DFT results

formula & space group & method & remark & result \\
\hline
La4IrPS2 & P2/m & r²SCAN+rVV10 & - & formation enthalpy -1.84 eV/atom \\
Li$_5$MnN$_4$ & Pmmn, No. 59 & DFT (r2SCAN) & - & formation enthalpy -0.59 eV/atom \\
Ag$_6$CrF$_{12}$ & R$\bar{3}$, No. 148 & DFT (r2SCAN) & - & Ag 4d projected DOS at the Fermi level (states/eV per Ag atom) 0.52; Cr 3d projected DOS at the Fermi level (states/eV per Cr atom) 0.52; F 2p projected DOS at the Fermi level (states/eV per F atom) 0.13 \\
rhombohedral NdOF & R-3m & hybrid DFT (HSE06) & 4f levels left out & calculated minimum vertical gap between the valence and conduction bands 6.03 eV \\
Ag(NO$_3$)$_2$ & C2/c, No. 15 & r²SCAN+rVV10 & - & Pugh's ductility index (B/G) 3.80; longitudinal speed of sound 3.37 km s⁻¹; transverse sound velocity 1.49 km s⁻¹; Debye sound velocity v$_D$ 1.68 km s⁻¹; Debye temperature T$_D$ 209 K; minimum lattice contribution to the thermal conductivity 0.62 W/(m K) \\
Rh3Si & Pnma & DFT (r2SCAN) & - & electric field gradient V$_{zz}$ at Si 3.74 ×10²¹ V/m²; EFG asymmetry (Si) 0.15 \\
LiBiNpS4 & Imma & r²SCAN+rVV10 shifted to the HSE06 gap & - & static index of refraction (electronic only) 2.55; clamped-ion dielectric permittivity ε(∞) 6.48; n at 589 nm 2.77; long-wavelength birefringence 0.072; double refraction for 589 nm light 0.155; optical absorption edge at 1 μm⁻¹ (direct transitions only) 2.22 eV \\
Cs$_2$TeCl$_4$F$_2$ & I4/mmm, No. 139 & r²SCAN+rVV10 & - & mean Bader effective charge Q$_B$ of Cs 0.89 e; mean Bader effective charge Q$_B$ of Te 2.14 e; mean Bader effective charge Q$_B$ of Cl -0.61 e; mean Bader effective charge Q$_B$ of F -0.75 e \\
LaRh$_2$In & P6$_3$/mmc, No. 194 & DFT (r2SCAN) & - & La 5d projected DOS at the Fermi level (states/eV per La atom) 0.65; La 4f projected DOS at the Fermi level (states/eV per La atom) 0.034; Rh 4d projected DOS at the Fermi level (states/eV per Rh atom) 0.49; In 5s projected DOS at the Fermi level (states/eV per In atom) 0.060; In 5p projected DOS at the Fermi level (states/eV per In atom) 0.34 \\
C13H11CuN3O6 & P-1 & r²SCAN+rVV10 & - & N$_V$ (300 K) 7.7e+20 cm⁻³; separation of the two highest valence bands in the VBM spin channel 0.01 eV; energy offset to the valence-band maximum of the other spin channel 0.22 eV \\
SnTe$_5$ & P2/m, No. 10 & r²SCAN+rVV10 & - & Sn 5s projected DOS at the Fermi level (states/eV per Sn atom) 0.18; Sn 5p projected DOS at the Fermi level (states/eV per Sn atom) 0.10; Te 5s projected DOS at the Fermi level (states/eV per Te atom) 0.020; Te 5p projected DOS at the Fermi level (states/eV per Te atom) 0.40 \\
V7Al45 & C2/m & DFT (r2SCAN) & - & formation enthalpy -0.16 eV/atom \\
CaLaCuTeS2 & Cmcm & r²SCAN+rVV10 & - & barycentre of the filled part of the Te 5s band referenced to the valence band edge E$_v$ -10.99 eV; tellurium 5p occupation number per atom 4.9; barycentre of the filled part of the Te 5p band referenced to the valence band edge E$_v$ -2.53 eV; sulfur 3p occupation number per atom 4.9; barycentre of the filled part of the S 3p band referenced to the valence band edge E$_v$ -3.09 eV \\
HgCo(SCN)$_4$ & I$\bar{4}$, No. 82 & r²SCAN shifted to the HSE06 gap & - & n(E ⊥ c) at 589 nm 2.13; index of refraction for c-polarized light (589 nm) 1.90 \\
InTa4S8 & P63/mmc & DFT (r2SCAN) & - & mean Bader effective charge Q$_B$ of In 0.80 e; mean Bader effective charge Q$_B$ of Ta 1.81 e; mean Bader effective charge Q$_B$ of S -1.00 e \\
CaHgAl$_2$Br$_8$ & R$\bar{3}$, No. 148 & r²SCAN+rVV10 & - & mean Bader effective charge Q$_B$ of Ca 1.58 e; mean Bader effective charge Q$_B$ of Hg 0.00 e; mean Bader effective charge Q$_B$ of Al 2.36 e; mean Bader effective charge Q$_B$ of Br -0.79 e \\
LaPd$_2$Cu & R$\bar{3}$m, No. 166 & DFT (r2SCAN) & - & reflectivity (450 nm) 46 %; reflectivity (550 nm) 52 %; reflectivity (633 nm) 54 %; reflectivity (650 nm) 53 % \\
Rb3Bi2InS6 & C2/m & r²SCAN+rVV10 shifted to the HSE06 gap & - & calculated energy difference ΔE (absorption onset minus band gap) 0.56 eV; optical absorption edge at 10 μm⁻¹ (direct transitions only) 3.16 eV; direct-transition absorption coefficient α(589 nm) 0.00 per μm; ideal solar cell efficiency η (thickness L = 0.5 μm, direct absorption) 4.4 % \\
Fe$_2$Ni$_6$Cu & C2/m, No. 12 & DFT (r2SCAN) & - & ρλ along the worst axis 10.8 ×10⁻¹⁶ Ω m²; degree of spin polarization of the current 79 % \\
Tl$_2$CdBr$_2$F$_2$ & I4/mmm, No. 139 & r²SCAN+rVV10 & - & unsigned quadrupole coupling constant (QCC) of Br 102 MHz; highest Br NQR frequency 50.8 MHz; electric field gradient V$_{zz}$ at F 7.48 ×10²¹ V/m²; EFG asymmetry (F) 0.18 \\
Ca6Au5 & Immm & DFT (r2SCAN) & - & total DOS at the Fermi energy calculated with SOC 0.60 per eV per atom \\
K$_4$Ac$_3$PuO$_8$ & R$\bar{3}$m, No. 166 & hybrid DFT (HSE06) & - & calculated electronic band gap 2.38 eV \\
MgTaRuIr & F-43m & DFT (r2SCAN) & - & energy above the convex hull 0.0 meV atom⁻¹; atomisation energy per atom 6.41 eV/atom; crystallographic density D$_x$ 13.67 g/cm3; ΔH$_f$ (incl. SOC) -0.637 eV/atom \\
C16H12FNO3 & P-1 & r²SCAN+rVV10 & - & nearest-neighbour bond length d(H–O) 0.98 Å; nearest-neighbour bond length d(H–N) 1.03 Å; nearest-neighbour bond length d(C–H) 1.08 Å; nearest-neighbour bond length d(C–O) 1.22 Å; nearest-neighbour bond length d(C–F) 1.35 Å; nearest-neighbour spacing d(C–C) 1.38 Å \\